Computed values

extra H atom at an interstitial site near the amorphous La2O3/amorphous SiO2 interface, within amorphous La2O3, 4.0 Å off interface 1, attached to 1 O in charge state q = +2, to 2 La in charge state q = -1; HISS (remark: one site in one model; not converged with the cell's size; its depth differs with its charge; the same calculation in HSE06 missed its lab check); E(+2/+1) − E_V, with E_V of amorphous La2O3 1.11 eV